- diamond cubic Si (space group Fd-3m, cubic), substitutional boron dopant complexed with a sodium interstitial, charge 0, C3v symmetry, local vibrational mode: the 2nd highest of 2, 2-fold degenerate: r²SCAN (remark: less sure, as it changed much in a smaller cell) harmonic wavenumber 532 cm-1
- α-cristobalite SiO2(101) surface with 4.9 single silanol groups per nm², band of the O-H stretch of weakly hydrogen-bonded OH bonded to Si (the lower in wavenumber of 2 such; one mode per cell) at the reacting site before the step Hf-O-H* + HfCl4 → Hf-O-HfCl3* + HCl (earlier: HfCl4 binds at O-H and loses Cl as HCl, then H2O replaces the grafted group's Cl with OH, releasing HCl (three times)), cell covering 1.6 square nanometres: r2SCAN+rVV10 (remark: such values missed their lab check in r2SCAN+rVV10) harmonic wavenumber 3683 cm-1, harmonic wavenumber with D in place of H 2683 cm-1